Calculated properties

GeSi2O6 in C2, +1.5% uniaxial strain along [010] by rigid-ion Morse (force field) → volume 13.9 Å³/atom
zinc blende NbN by WC (remark: doubtful: it includes the strain energy of another functional's geometry) → energy relative to the rocksalt structure 315.9 meV/atom
ordered Mg0.125Cd0.875O in P3m1 by HSE03 → calculated band gap 0.89 eV
SnSb2O4 in R-3m by PBE+D3(BJ) → energy of formation -0.89 eV/atom
CdI2-type MnI2, at 6 GPa by r2SCAN (remark: not the ground state) → largest spin moment on one atom 4.318 μB; vs experiment: MnI2 (trigonal, P-3m1) at ambient pressure: ordered moment = 4.6 μB (for Mn, 1.3 K)
Pb2GeSe3 in P-3m1 by PBEsol (remark: doubtful) → shear modulus (Hill average) 35.03 GPa, Young's modulus (Hill average) 87.29 GPa, elastic constant C11 100.2 GPa, elastic constant C12 25.42 GPa, elastic constant C13 43.90 GPa, elastic constant C33 88.45 GPa
Sb2S3 in Pnma by PBE+D3(BJ) → mean electron mass 0.52 m_e
Sb4N3F3 in C2/m by SevenNet-0 (machine-learned potential) → energy of formation -0.57 eV/atom